First-principles data

The (010) surface plane of Na2Cu2Si4O11 (space group P-1, #2) (outermost layer Na, subsurface O and Si, from the bulk band edges) was studied in HSE, where its conduction band minimum below the vacuum level equals 1.86 eV.